Simulation summary

crystal; case; theory; remark; ¹⁷O Fermi contact term [MHz]; electron–nuclear dipolar coupling constant T for ¹⁷O (A∥ = A_iso + 2T) [MHz]; ¹⁷O quadrupolar coupling constant C_Q [MHz]; EFG asymmetry parameter η; net unpaired spin inside the atomic Voronoi polyhedron [electrons]; net s-electron spin within the atom's projector augmented-wave sphere [electrons]
m-HfO2; lead at the hafnium position (Pb_Hf), charge -1, spin 1/2, about C1 symmetry, nucleus: O with 3 Hf at 2.12 to 2.21 Å and 1 Pb at 2.40 Å, 2.4 Å from the atom with the most spin; HSE06; this charge is never the stable one; -32.7; -10.3; -0.66; 0.89; 0.068; 0.004